Simulation summary

DFT-r2SCAN predicts that V₅NiGa₂ (P-4m2) has a magnetic moment per atom of 0.0 μB per atom.